[BEEF-vdW] C9H7As3 (P-1) (remark: doubtful: it includes the strain energy of another functional's geometry): enthalpy of formation = 0.32 eV per atom
[PET-OMat-S (machine-learned potential)] PdCuO2 (R-3m): lowest Γ-point phonon frequency excluding acoustic modes (imaginary reported as negative) = 141.4 cm⁻¹